Simulation summary

r²SCAN run on full-Heusler BiAuSr₂, (110) surface plane, 5.6 Å film finished: electron affinity = 2.73 eV
MACE-MPA-0+D3(BJ) (machine-learned potential) run on ordered SnS₀.₄Se₁.₆ (C2/m), two-dimensional crystal, 1 layer finished: energy of cleavage = 0.38 J/m^2
PBEsol+DMFT run on Co₄CrMn₇Ge₄ (P-43m) finished: largest lasting magnetic moment of any d shell in the paramagnetic regime = 2.712 μB, largest unscreened (instantaneous) d-shell local moment = 3.055 μB
HSE03 run on Zn₈Sc₃Y (P3m1), neutral vacancy on the Zn sublattice (V_Zn) (site 2 of 4), 36-atom cell finished: density of states N(E) averaged over approximately E_F ± 0.4 eV = 0.625 states/eV per atom
HISS run on Ga₂ZnPdSr (I-4m2), (100) surface plane, 4.4 Å film finished: calculated bandgap energy = 0.00 eV
DFT-LDA run on Sc₁₀As₃Se₃ (P-62m), neutral vacancy on the Se sublattice (V_Se), 32-atom cell finished: density of states N(E) averaged over approximately E_F ± 0.4 eV = 0.864 states/eV per atom
HSE run on Sr₃SiCl₂ (C2/m), Se dopant on a Cl site (Se_Cl), 1 in 10 finished: calculated largest energy gap near the Fermi level = 0.303 eV, calculated ε(lowest unoccupied) − ε(highest occupied) = 0.000 eV
r²SCAN run on Al₂PtRh (Cmmm), neutral Al on the Pt site (Al_Pt), 32-atom cell finished: average outward displacement of the defect's nearest neighbors = 0.005 angstrom, largest displacement of a host atom = 0.102 angstrom